Calculated properties

Task: estimate the r2SCAN + transition-state theory result for interstitial H in a-InGaZnO$_{4}$ at a reduced density of 5.24 g/cm³ (realization no. 5 of the 168-atom cell) (remark: a learned potential made the glass; the activation energy is too high, to judge by measurements).
Answer: common logarithm of the defect's effective diffusion coefficient in cm² s⁻¹, 100 °C, E$_{F}$ = E$_{C}$, trapping at charge -1 included -15.2, common logarithm of the defect's effective diffusion coefficient in cm² s⁻¹, 200 °C, E$_{F}$ = E$_{C}$, trapping at charge -1 included -12.4, common logarithm of the defect's effective diffusion coefficient in cm² s⁻¹, 300 °C, E$_{F}$ = E$_{C}$, trapping at charge -1 included -10.6 and common logarithm of the defect's effective diffusion coefficient in cm² s⁻¹, 400 °C, E$_{F}$ = E$_{C}$, trapping at charge -1 included -9.4

Q: What does LAK on r2SCAN geometries give for an In atom (bonded to 5 O; 3.90 Å from the defect) at an O vacancy (charge +2; the missing O was bonded to 1 In, 1 Ga and 1 Zn; nearest metals Zn at 2.4 Å, Ga at 2.7 Å, In at 2.8 Å, Zn at 3.2 Å and Zn at 3.3 Å) in amorphous multicomponent oxide with In, Ga and Zn cations in a mole ratio of 5:1:6 (remark: such values missed their lab check, which had only other elements; a learned potential made the glass)?
A: The ¹¹⁵In quadrupolar coupling constant C_Q is -255 MHz.

Q: What does PBEsol ΔSCF on r2SCAN geometries give for a missing nitrogen atom complexed with substitutional zinc on the gallium site in alpha-gallium mononitride (charge +2, atom: Zn with 3 N at 1.93 to 1.94 Å, part of the defect) (remark: such values missed their lab check, which had only other elements)?
A: The Zn 2p core-level binding energy shift relative to substitutional Zn on the Ga site in charge state -1 is 1.97 eV.

Q: What does ωB97M-V/SMD//B3LYP-D4 give for the aqueous cleavage of the Si-Cl bond of Si(OSiH3)2(OH)-Cl (a cluster model of SiO2 with leftover Cl) by HF2⁻ (3 further explicit waters, etchant at 1 mol/L, direct path with no adduct) (remark: this method missed its lab check)?
A: The maximum Gibbs energy rise from the reactants or any minimum to a later transition state at 25 °C is 36.0 kJ/mol, the log₁₀(k$_{TST}$/s⁻¹) per bond (25 °C, [etchant] = 1 M) is 6.5 and the log_10 of the second-order transition-state theory rate constant per bond in M⁻¹ s⁻¹ (25 °C, dilute limit) is 6.5.